- Cu2MnSnO4 (space group I-42m, #121): r²SCAN theoretical band gap 0.00 eV